DFT results

crystal, space group, system, theory, remark, result
CoBO3, R-3c, interstitial Co, r2SCAN with HSE06 band edges, further charges may be stable, no. of unpaired electrons for defect charge +2 3; no. of unpaired electrons for defect charge +1 4; no. of unpaired electrons for defect charge 0 5
Mg1 O6 Sr2 Te1, "C2/m, #12", Li_{Mg}, r2SCAN with HSE06 band edges, -, no. of unpaired electrons for defect charge +2 1; no. of unpaired electrons for defect charge +1 0.00; no. of unpaired electrons for defect charge 0 1; no. of unpaired electrons for defect charge -1 0.00
HgZn3Te4, Pmn21, "Te on Zn's site, site 2a at 0 0.83 0.5", r2SCAN+rVV10 with HSE06 band edges, -, no. of unpaired electrons for defect charge +2 0.00; no. of unpaired electrons for defect charge +1 1; no. of unpaired electrons for defect charge 0 0.00; no. of unpaired electrons for defect charge -2 0.00
monoclinic Cu₂SiS₃, -, Cu_{Si}, r2SCAN with HSE06 band edges, further charges may be stable, no. of unpaired electrons for defect charge -1 2; no. of unpaired electrons for defect charge -2 1; no. of unpaired electrons for defect charge -3 0.00
As3 Be2 P1 Si2, "C2, #5", Nb_{Si}, r2SCAN with HSE06 band edges, -, no. of unpaired electrons for defect charge +1 0.00; no. of unpaired electrons for defect charge 0 1; no. of unpaired electrons for defect charge -1 2
As1 Ca1, "P6̄2m, #189", "V_{As}, 4h site at (1/3, 2/3, 0.22)", r2SCAN+rVV10 with HSE06 band edges, -, no. of unpaired electrons for defect charge +1 0.00; no. of unpaired electrons for defect charge 0 1
Ba3 O7 Zr2, "I4/mmm, #139", Nb_{Zr}, r2SCAN with HSE06 band edges, further charges may be stable, no. of unpaired electrons for defect charge +1 0.00; no. of unpaired electrons for defect charge 0 1
Ba6 S2 Se1 Te3, "C2/m, #12", "V_{Ba}, crystallographic position 8j, x/a = 0.25, y/b = 0.33, z/c = 0.73", r2SCAN+rVV10 with HSE06 band edges, -, no. of unpaired electrons for defect charge +2 0.00; no. of unpaired electrons for defect charge -1 1; no. of unpaired electrons for defect charge -2 0.00